SiO2 on Si(111), interstitial H (charge -1; 3.0 Å into the Si from the interface; nearest its centre are H at 0.0 Å, Si at 1.7 Å and Si at 2.3 Å) in a stack by PBEsol on HSE06 geometries (remark: atoms' shifts narrowly missed their lab check; one small model of the interface) → defect-induced initial-state Si 2p core-level shift for one atom 1.7 Å from the defect center -0.45 eV, defect-induced initial-state Si 2p core-level shift for one atom 2.3 Å from the defect center -0.45 eV, defect-induced initial-state Si 2p core-level shift for one atom 2.5 Å from the defect center -0.41 eV, defect-induced initial-state Si 2p binding-energy shift averaged over 3 atoms 2.6 Å from the defect center -0.45 eV, defect-induced initial-state Si 2p core-level shift for one atom 2.7 Å from the defect center -0.47 eV, defect-induced initial-state Si 2p binding-energy shift averaged over 3 atoms 2.9 Å from the defect center -0.33 eV
Ru(EtCp)2 adsorbed on fluorinated monoclinic HfO2(-111), with 18.3 F per nm², coverage 0.76 per nm², intact by r2SCAN+rVV10 (remark: the surface is metastable, as it has a lower form; a bond of the surface opens) → shortest adsorbate-surface C(ads)···Hf(surf) contact (non-bonded) 3.52 Å, largest Δd(C-C) on adsorption 0.013 Å, largest-magnitude change in Ru-C bond length on adsorption (signed) -0.013 Å
dissociative electron attachment to gas-phase MnOF yielding F⁻ and MnO by ωB97M-V//ωB97X-D3(BJ) (remark: not checked against measurements; spin-contaminated) → thermodynamic energy threshold E_thr at 0 K 1.60 eV
F adatom on Si-terminated CoSi₂(111) by rev-vdW-DF2 (remark: this method missed its lab check) → adsorption energy, with more negative values meaning stronger binding -4.98 eV, E_form using HF gas and H₂ gas as references -1.09 eV
amorphous InGaZnO4 of low density (5.53 g/cm³), O atom (bonded to 2 In, 1 Ga and 1 Zn at 2.02 to 2.13 Å), defect-free, quenched sample 6 by r2SCAN (remark: such values missed their lab check; a learned potential made the glass) → ¹⁷O quadrupole coupling constant (C_Q) -2.46 MHz, EFG asymmetry parameter η 0.37
pristine rhodium (111) substrate, Cl atom (bonded to Si, and to Rh of the surface; one of 4 alike) of intact adsorbed Si2Cl6, coverage 1.01 per nm² by r2SCAN+rVV10 (remark: at best metastable, as a reacted form is lower) → interatomic distance between bonded Cl and Si atoms 2.07 Å, Cl(adsorbate)-Rh(surface) bond distance 2.50 Å, z coordinate relative to the highest non-hydrogen atom of the slab without adsorbate 2.5 Å
the sublimation Mo2O2Cl8(s) → Mo2O2Cl8(g), molecular crystal, space group P-1, 1 formula unit per primitive cell by PBE0-D4//rev-vdW-DF2 (remark: the same calculation in rev-vdW-DF2 missed its lab check on differences between like compounds) → sublimation energy excluding zero-point and thermal contributions 108.3 kJ/mol, molar enthalpy of sublimation at T = 298 K 103.3 kJ/mol, dispersion component (D4) of the static energy of sublimation 133.8 kJ/mol
non-crystalline In–Ga–Zn oxide with [In]:[Ga]:[Zn] = 1:3:6, H atom (neighbours Ga at 1.66 Å (which has 3 O), Zn at 1.78 Å (3 O), Zn at 2.20 Å (3 O); nearest O at 2.70 and 2.72 Å) at an O vacancy holding two H (charge 0; as two H on metals; the missing O was bonded to 1 In, 1 Ga and 2 Zn; nearest metals Ga at 1.8 Å, Zn at 1.8 Å, Zn at 2.5 Å, In at 2.9 Å and Zn at 3.5 Å) by r2SCAN (remark: such values missed their lab check, which had only other elements; a learned potential made the glass; includes a lasting rearrangement of the glass) → C_Q (e²qQ/h) of ²H 0.069 MHz, EFG asymmetry parameter η 0.32
a-WO₃ with 4.1 OH/nm² (W native oxide model), reaction RuO4 → RuO4 (which only trades O with the surface, and is left with no bond to it), 1.46 nm² cell by rev-vdW-DF2//r2SCAN+rVV10 (remark: not checked against measurements; a product has no bond to the surface, and might desorb; one patch of a glass that a learned potential made) → ΔE_rxn (separated reactants → adsorbed products) -0.38 eV
M-phase (P21/c) ZrO₂ (011) film with 8 layers of metal ions and vacuum on both sides, with 3 × (O replaced by NH) on each face per 38 Å² cell by r2SCAN+rVV10 (remark: not checked against measurements) → specific surface energy (mean of both faces, relative to the crystal and free NH3 and H2O at 0 K) 3.05 J/m², E_form referenced to monoclinic P21/c bulk and free molecular NH₃ and H₂O at 0 K 901.6 meV per cation, formation energy per NH replacing one O of the pristine slab, using NH₃ and producing H₂O (negative if favorable) 0.982 eV
gas-phase dissociative electron attachment e⁻ + EtOH → CH3CHOH + H⁻, parent molecule: ethanol by ωB97M-V//ωB97X-D3(BJ) (remark: not checked against measurements) → thermodynamic energy threshold E_thr at 0 K 3.21 eV
gaseous Si(nBu)Cl3, name: butyltrichlorosilane by ωB97M-V//ωB97X-D3(BJ) → C 2p AO contribution to the ionized MO (vertical ionization) 57 %, Cl 3p AO contribution to the ionized MO (vertical ionization) 29 %, H 1s AO contribution to the ionized MO (vertical ionization) 6 %, rms radius of the orbital vacated by ionization without geometry relaxation 2.5 Å
non-crystalline In–Ga–Zn oxide with [In]:[Ga]:[Zn] = 2:2:1, O atom (bonded to 2 In, 1 Ga and 1 Zn; 2.36 Å from the defect) at interstitial H (charge +1; as a hydroxyl; nearest metals Zn at 2.3 Å, In at 2.5 Å, Zn at 2.6 Å, In at 2.6 Å and In at 2.8 Å) by r2SCAN (remark: not checked against measurements; a learned potential made the glass; without the cell's charged background, about 0.2 eV higher per unit of positive charge; with the core hole its sign may differ) → initial-state ΔBE(O 1s) vs. the O mean in the defect-free film 0.12 eV, change in the atom's initial-state O 1s binding energy on introducing the defect 0.02 eV
acid hydrolysis of the Si–N bond in the SiCN cluster model Si(CH₃)(OH)₂-NHSiH₃ by aqueous H₃O⁺, 3 further explicit waters, etchant at 1 mol/L, associative path by LC-ωPBE-D3(BJ)/SMD//B3LYP-D4 (remark: this method missed its lab check; ωB97M-V's Si-N barriers are far below those from measured etch rates) → Gibbs free energy barrier at 25 °C (largest rise from the reactants or any preceding minimum) 44.2 kJ/mol, base-10 logarithm of the per-bond Eyring rate in s⁻¹ at 25 °C and an etchant concentration of 1 mol L⁻¹ 5.0
a 6-atom W cluster on bare Si(100), with buckled dimers (p(2×2)), unreacted with the surface by HSE06+D3(BJ)//r2SCAN+rVV10 (remark: the same calculation in r2SCAN+rVV10 missed its lab check; an atom lies within the surface; rests on an intact structure that is metastable against reacting with the surface; the program warned about an electronic state; the flat form isn't level) → energy of the heaped or upright form less the flat-lying form -1.45 eV
non-crystalline In–Ga–Zn oxide with [In]:[Ga]:[Zn] = 1:2:1, mean spectrum of 8 random O atoms, defect-free, quenched sample 2, 1 eV broadening, energy scale calibrated to ZnO's measured peak by r2SCAN with half a core hole (remark: such values missed their lab check; a learned potential made the glass) → E_onset (O K-edge, σ = 0.25 Mb) 531.85 eV, normalized first moment of the O K-edge XAS spectrum over 528–548 eV 539.01 eV, O K-edge NEXAFS peak position (1st of 2) 535.7 eV, E_peak (O K-edge XAS, 2nd of 2 peaks) 538.3 eV
4H-SiC, Ni at the C position (NiC), 4H polytype, quasi-cubic (k) C site, charge +2, Ni relaxed off the site, like an interstitial beside a vacancy, no free-carrier scattering, averaged over directions by PBEsol (partly with r2SCAN force constants) + T-matrix and Boltzmann transport (remark: the same calculation in r2SCAN missed its lab check on dopants that give free carriers; the defect's scattering is probably a little low; rough, as it's largely extrapolated to long waves; from a small supercell, whose images affect the defect strongly) → phononic thermal conductivity at 300 K with 1 × 10²¹ defects per cubic centimetre 45.5 W/m·K
reaction 23 Mo(s) + Mo(CH2CHCH2)4(g) → 12 Mo2C(s) + 10 H2(g) by optB88-vdW//rev-vdW-DF2 (remark: this method missed its lab check, putting depositions too far uphill) → reaction energy (electronic) -7.06 eV, thermodynamic driving force as ΔG of reaction at 200 °C, each gas at 1 bar -14.62 eV, thermodynamic driving force as ΔG of reaction at 300 °C, each gas at 1 bar -15.69 eV, thermodynamic driving force as ΔG of reaction at 400 °C, each gas at 1 bar -16.80 eV
C substituting for Se in an isolated 2H-WSe₂ monolayer biaxially stretched by 2% by dielectric-dependent range-separated hybrid r2SCAN → preferred charge state when the Fermi level lies at the middle of the band gap 0.00 e, most positive stable charge state 0.00 e, most negative stable charge state -1 e
the gas-phase dissociation Rh(O)H2 → RhH2 + O by ωB97M-V//ωB97X-D3(BJ) (remark: not checked against measurements) → BDE at 0 K 3.20 eV
elementary step SiI₂* → SiI* + I* on the Si-terminated (011) surface of IrSi (axes b < a < c) by harmonic transition-state theory on rev-vdW-DF2 (remark: this method missed its lab check on barriers) → log10(kf/s⁻¹) at 200 °C 10.1, log10(kf/s⁻¹) at 300 °C 10.5, log10(kf/s⁻¹) at 400 °C 10.9, log10 of the reactive sticking probability at 300 °C 0.0
NiSi (Pnma), neutral vacancy on the Si sublattice (VSi), rich limits set by the pure elements or spontaneous vacancies, ignoring other compounds by PBEsol on r2SCAN geometries (remark: not checked against measurements) → E_f (Ni-rich) 0.90 eV, E_f (Si-rich) 2.08 eV
reaction of HF₂⁻ with Si(OSiH₃)₂(GeH₃)-GeH₃ in water, breaking the Si–Ge bond (cluster model of native-oxide-covered SiGe), 3 further explicit waters, etchant at 1 mol/L, associative path by PBE0-D3(BJ)/SMD//B3LYP-D4 (remark: this method missed its lab check) → free energy of the product complex with respect to the isolated reactants at 25 °C -70.9 kJ/mol
MoO₂Cl₂(ads) → MoO₂Cl(ads) + Cl(ads) on MoSi₂(112) (tetragonal, Si termination, O precoverage 12.1 nm⁻²), 1.24 nm² cell by rev-vdW-DF2 (remark: this method missed its lab check on clean surfaces' barriers; the layer has a lower arrangement that the search missed; the saddle has no imaginary mode on a rigid slab; the surface itself rearranges; the layer rearranges into a higher form than its reference, and a lower one may exist; may include a further rebuilding of the surface; DFT didn't follow the whole path; it binds differently on the clean surface) → ETS(covered) − ETS(clean), both relative to the gas phase 3.92 eV
one Pb atom on free-standing monolayer 1H-WSe2 with one W vacancy by HSE06+rVV10 on r2SCAN+rVV10 geometries (remark: not checked against measurements; a trap on the path costs more to leave; from below, a trap on the path costs more to leave; assumes that the spin changes freely; leaving the opening costs more) → top-to-bottom penetration barrier (Eb) from the as-landed adsorbed state 1.09 eV, through-sheet diffusion barrier from below, starting at the landing site 1.09 eV
aqueous reaction HOOCCOOH + Ga(OH)2(NHGa(OH)2(H2O))(H2O) → Ga(OH)2(OC(O)(C(O)(OH)))(H2O) + Ga(OH)2(NH2)(H2O), undissociated molecules at 1 mol/L in pure water, no explicit solvent by PBE0-D3(BJ)/SMD//B3LYP-D4 (remark: checked against only a few measurements) → free energy of reaction ΔGr (T = 25 °C) -33.6 kJ/mol
CO on the γ-TiAl(110) surface terminated by Al by rev-vdW-DF2 → ΔZPE of adsorption 0.05 eV, q_ads (Bader) -2.05 e, work function change upon adsorption at one adsorbate per 1.37 nm² 0.04 eV, highest unscaled harmonic adsorbate frequency ω_max 1150 cm^-1
wurtzite GaN, Li at the Ga position (LiGa), charge +1, spin 3/2, about Cs symmetry, nucleus: Ga with 4 N at 1.92 to 1.96 Å, 3.84 Å from the atom with the most spin, mean of 3 alike by HSE06 (remark: a lower, rearranged state exists; the ground state is unsure; the isotropic part lacks core polarization) → ⁶⁹Ga principal hyperfine coupling constant (smallest in magnitude) -11.0 MHz, ⁶⁹Ga principal hyperfine coupling constant (second largest in magnitude) -12.7 MHz, gallium-69 hyperfine parameter along the principal axis of strongest coupling -13.0 MHz
Si–H bond cleavage by water, assisted by aqueous HF, in SiH(SiH₃)₂-H (a cluster model of Si), 3 further explicit waters, etchant at 1 mol/L, associative path by r2SCAN-D4/SMD//B3LYP-D4 (remark: this method missed its lab check; the change with temperature is unreliable) → base-10 logarithm of the per-bond Eyring rate in s⁻¹ at 80 °C and an etchant concentration of 1 mol L⁻¹ -7.4
bare Si0.5Ge0.5(100), with buckled dimers (p(2×2)), etch step (*Ge)2(*SiBr)GeBr → (*Ge)2GeBr2 + *Si (Br moving from its neighbour; once the site has reacted with 1 Br2), 1.22 nm² cell by r2SCAN+rVV10 (remark: this method missed its lab check on barriers; a higher saddle may lie on the way; one random arrangement of the alloy; other bonds change too; the saddle covers only a later part of the step) → activation energy Ea 0.51 eV
SiH3(NiPr2) adsorbed on Ru(0001), with a quarter layer of O in hcp hollows (2×2), coverage 0.99 per nm², reacted: split into SiC6H14N (on O and Ru) and 3 × H (on Ru), 3 Si-H bonds opened by r2SCAN+rVV10 (remark: not checked against measurements; other products may be lower) → reactive chemisorption energy, gas-phase reference (negative = exothermic) -3.73 eV
aluminum with 3 CH₃CH(CH₂)CH₃ ligands on the Al/Co-terminated CoAl(110) surface by optB88-vdW//rev-vdW-DF2 (remark: the same calculation in rev-vdW-DF2 missed its lab check; some starts fell apart, so it may be short-lived) → adsorption energy, with more negative values meaning stronger binding -1.87 eV, formation energy E_f with respect to solid aluminum and gaseous CH₄ and H₂ 5.71 eV